Calculated properties

| crystal | space group | method | energy relative to the I-4m2 structure [meV/atom] |
|---|---|---|---|
| ordered Sn0.5Ge0.5 | P63mc, hexagonal | PET-MAD-S 1.6 (machine-learned potential) | -255.6 |